DFT results

1. amorphous gallium-zinc oxide (2:1 Ga:Zn), Ga atom (bonded to 6 O; 3.88 Å from the defect) at interstitial H (charge -1; as H on metal; nearest metals Zn at 1.7 Å, Zn at 1.8 Å, Zn at 1.9 Å, Ga at 3.1 Å and Ga at 3.5 Å): r2SCAN (remark: such values missed their lab check; a learned potential made the glass; usually not the lowest form at this charge; includes a lasting rearrangement of the glass) quadrupole coupling C_Q of ⁷¹Ga -22.8 MHz, field-gradient asymmetry η 0.81
2. gas-phase dissociation SnMe3(O2CH)⁺ → SnMe3 + O2CH⁺ (rearranged): ωB97M-V//ωB97X-D3(BJ) (remark: not checked against measurements) dissociation energy at 0 K 3.17 eV
3. amorphous indium-gallium oxide (1:2 In:Ga), O atom (neighbours Ga at 1.83 Å (which has 4 O), In at 2.08 Å (5 O), In at 2.08 Å (4 O); 2.09 Å from the defect) at an O vacancy holding one H (charge +1; as H on metal; the missing O was bonded to 4 In; nearest metals In at 2.1 Å, In at 2.2 Å, In at 2.3 Å, Ga at 3.3 Å and In at 3.6 Å): LAK on r²SCAN geometries (remark: such values missed their lab check; a learned potential made the glass) quadrupole coupling C_Q of ¹⁷O 4.98 MHz, field-gradient asymmetry η 0.41
4. α-Al2O3 (R-3c), vacancy of Al, net spin 2 μB at charge -1 and 1 μB at charge -2, in a metastable form at charge -1: HSE06 (remark: such energies were too low in their lab check) vertical emission energy if radiative (electron capture at charge -1) 5.17 eV, vertical photoionization energy (electron release from charge -2) 7.56 eV, vertical emission energy if radiative (hole capture at charge -2) 0.56 eV, vertical photoionization energy (hole release from charge -1) 2.95 eV
5. InGaZnO4 (P2/m), Ag on Ga's site, with its cations ordered, in its lowest form at each charge: DD-r²SCAN (remark: not checked against measurements) lowest principal value of the elastic dipole (positive if it expands the crystal) (charge 0) 4.1 eV, middle principal value of the elastic dipole (positive if it expands the crystal) (charge 0) 10.4 eV, highest principal value of the elastic dipole (positive if it expands the crystal) (charge 0) 11.8 eV
6. 2D SnTe (monolayer, SnS prototype), uniaxial strain ε = +2% (armchair), other in-plane axis fixed, optimized from a polar initial guess: PBEsol (remark: not checked against measurements) lattice constant along the armchair axis 4.563 Å, lattice constant along the zigzag axis 4.473 Å, thickness between its outer atomic planes 3.11 Å, polar displacement of the metals along the armchair axis 0.108 Å, in-plane 2D polarization 119 pC/m, effective charge of a metal atom over its polar displacement 7.0 e
7. an extra Rh atom in amorphous W39Si23N38, relaxed from the largest voids, mean over sites: r2SCAN (remark: not checked against measurements; a learned potential made the glass; the glass settled further at some sites) solution energy (against bulk Rh) -0.24 eV
8. monoclinic ZrO2 (P21/c), Ti migration by the interstitial mechanism, path: the lowest for long-range travel along one line, charge +4: r2SCAN (remark: a rival form or path lies close; not checked against measurements) migration volume (positive if pressure raises the barrier) 5.3 Å³, slope of the migration barrier with tensile biaxial strain in the (001) plane -7 meV/%, slope of the migration barrier with tensile strain under uniaxial stress along [100] 30 meV/%